According to r2SCAN, Ac2ReO5 (I4/m) has an average Ac Bader charge of 2.32 e, an average Re Bader charge of 1.93 e and an average O Bader charge of -1.31 e.

At the r2SCAN level, PdRuHf$_{2}$ (Fm$\bar{3}$m) shows an average Hf Bader charge of 1.57 e, an average Ru Bader charge of -1.79 e and an average Pd Bader charge of -1.35 e.

According to r2SCAN, Pt$_{3}$VLa$_{2}$Si$_{4}$ (P$\bar{4}$m2) has an average La Bader charge of 1.60 e, an average V Bader charge of 0.87 e, an average Pt Bader charge of -1.81 e and an average Si Bader charge of 0.34 e.

At the r2SCAN level, Ni$_{5}$GeSb (P4/mmm) shows an average Ni Bader charge of -0.08 e, an average Ge Bader charge of 0.18 e and an average Sb Bader charge of 0.22 e.

According to r²SCAN+rVV10, RuAg$_{2}$TlCl$_{6}$ (R$\bar{3}$) has an average Tl Bader charge of 0.76 e, an average Ag Bader charge of 0.60 e, an average Ru Bader charge of 1.22 e and an average Cl Bader charge of -0.53 e.

At the r2SCAN level, GaY$_{4}$SiN (Cmcm) shows an average Y Bader charge of 1.65 e, an average Ga Bader charge of -2.28 e, an average Si Bader charge of -2.31 e and an average N Bader charge of -2.00 e.

According to r2SCAN, ZnAu$_{5}$Ag$_{4}$ (P4/mmm) has an average Ag Bader charge of 0.21 e, an average Au Bader charge of -0.29 e and an average Zn Bader charge of 0.63 e.

According to r2SCAN, La$_{2}$Ca$_{3}$Si$_{4}$ (Pnma) has an average Ca Bader charge of 1.33 e, an average La Bader charge of 1.43 e and an average Si Bader charge of -1.71 e.

At the r2SCAN level, Al$_{9}$PdBa (P6$_{3}$/mmc) shows an average Ba Bader charge of 1.12 e, an average Pd Bader charge of -4.02 e and an average Al Bader charge of 0.32 e.

According to r2SCAN, K$_{3}$PbHF$_{8}$ (C2/c) has an average K Bader charge of 0.91 e, an average Pb Bader charge of 2.49 e, an average H Bader charge of 0.73 e and an average F Bader charge of -0.74 e.

According to r2SCAN, Sc2Rh5AuB2 (P4/mbm) has an average Sc Bader charge of 1.67 e, an average Rh Bader charge of -0.53 e, an average Au Bader charge of -0.51 e and an average B Bader charge of -0.09 e.

According to r²SCAN+rVV10, Rb2BaMgCl6 (P21/c) has an average Rb Bader charge of 0.87 e, an average Ba Bader charge of 1.59 e, an average Mg Bader charge of 1.75 e and an average Cl Bader charge of -0.85 e.

At the r2SCAN level, Fe3Ir5 (Cmmm) shows an average Fe Bader charge of 0.82 e and an average Ir Bader charge of -0.49 e.

At the r²SCAN+rVV10 level, C$_{11}$H$_{12}$ClN$_{3}$O (P$\bar{1}$) shows an average C Bader charge of 0.29 e, an average H Bader charge of 0.23 e, an average O Bader charge of -1.23 e, an average N Bader charge of -1.31 e and an average Cl Bader charge of -0.76 e.

According to r²SCAN+rVV10, KCuSnCl6 (P-31c) has an average K Bader charge of 0.87 e, an average Cu Bader charge of 0.74 e, an average Sn Bader charge of 2.11 e and an average Cl Bader charge of -0.62 e.

According to r2SCAN, SnRh$_{6}$Mn (P4/mmm) has an average Mn Bader charge of 0.92 e, an average Rh Bader charge of -0.30 e and an average Sn Bader charge of 0.90 e.